1. SrCaAu2Zn2 (Pmc21), 1 + 1 superlattice: r2SCAN meta-GGA mean Ca–neighbor distance (16 nearest neighbors) 3.397 angstrom